Calculated properties

FeNiTe [P-3m1]
functional: LDA
net magnetization: 0.77 Bohr magnetons per atom

Ru2Co2NiSi10, slab model of the (110) surface, ~9 Å thick, indexed on the ordered crystal's axes, outermost Co replaced by V
functional: HSE06
net magnetization: 0.16 Bohr magnetons per atom